At the RPBE on r²SCAN geometries level, an Li atom occupying an Ru site in amorphous Ru₅₀Ta₅₀ (site average) (remark: the same calculation in r2SCAN missed its lab check; a learned potential made the glass; only 1 site gave a value; sites were chosen for an easy hop of the host's atom) shows a vacancy-hop activation energy relative to Ru self-diffusion (migration barrier difference minus binding energy) of -0.52 eV. At the RPBE on r²SCAN geometries level, an Mg atom occupying an Ru site in amorphous Ru₅₀Ta₅₀ (site average) (remark: the same calculation in r2SCAN missed its lab check; a learned potential made the glass; only 1 site gave a value; sites were chosen for an easy hop of the host's atom) shows a vacancy-hop activation energy relative to Ru self-diffusion (migration barrier difference minus binding energy) of -0.62 eV. At the PBEsol on r²SCAN geometries level, an Cu atom occupying an Ru site in amorphous Ru₇₀Ta₃₀ (site average) (remark: the same calculation in r2SCAN missed its lab check; a learned potential made the glass; sites were chosen for an easy hop of the host's atom) shows a vacancy-hop activation energy relative to Ru self-diffusion (migration barrier difference minus binding energy) of -0.21 eV. At the DFT (r2SCAN) level, an Ti atom occupying an Ru site in amorphous Ru₈₀P₂₀ (site average) (remark: this method missed its lab check; a learned potential made the glass; sites were chosen for an easy hop of the host's atom) shows a vacancy-hop activation energy relative to Ru self-diffusion (migration barrier difference minus binding energy) of -0.79 eV. According to RPBE on r²SCAN geometries, an Mo atom occupying an Ru site in amorphous Ru₈₀P₂₀ (site average) (remark: the same calculation in r2SCAN missed its lab check; a learned potential made the glass; sites were chosen for an easy hop of the host's atom) has a vacancy-hop activation energy relative to Ru self-diffusion (migration barrier difference minus binding energy) of -0.35 eV.